Calculated properties

Cu2CdGeSe2Te2 (C2), -1.6% biaxial strain in the (010) plane
functional: GAM
cell volume per atom: 28.1 A^3/atom

S3 Se1 Sn2 (P3m1, no. 156)
functional: r2SCAN+D3(BJ)
electron effective mass m*: 0.37 m0